First-principles data

rock-salt magnesia, N replacing O paired with F replacing O, charge +1, spin 1/2, about C2 symmetry, nucleus: Mg with 4 O at 2.02 to 2.10 Å, 1 N at 2.10 Å and 1 F at 2.25 Å, 2.1 Å from the atom with the most spin, mean of 2 alike; DFT-HSE06 (remark: the sign means little, as η is near 1); ²⁵Mg NQCC: 8.51 MHz; EFG asymmetry parameter η: 0.90